crystal & space group & system & functional & result \\
\hline
CsRbCu2Se2 & P21/m & - & HSE06 hybrid DFT & calculated direct band gap 2.62 eV \\
Tl3V5O14 & P31m & - & HSE06 hybrid DFT & calculated direct band gap 3.24 eV; calculated band-gap energy (incl. SOC) 3.19 eV \\
InOBr (indium oxybromide) & No. 59 & - & HSE06 hybrid DFT & calculated direct band gap 3.44 eV \\
Th7O12Se2 & No. 174 & spin polarization neglected & HSE06 hybrid DFT & calculated direct band gap 2.97 eV; volumetric mass density 10.40 g/cm^3 \\
Ga2SiHSe2 & No. 164 & - & r²SCAN+rVV10 & calculated direct band gap 1.33 eV \\
LaTaO4 (lanthanum tantalate) & No. 57 & - & HSE06 hybrid DFT & calculated direct band gap 4.14 eV; calculated band-gap energy (incl. SOC) 4.13 eV \\
HfPbBa2O6 & No. 148 & - & HSE06 hybrid DFT & calculated direct band gap 3.92 eV \\
BiCaLi & No. 62 & - & HSE06+D3 & calculated direct band gap 0.83 eV; volumetric mass density 5.96 g/cm^3; decomposition energy (negative if stable) -112 meV atom⁻¹ \\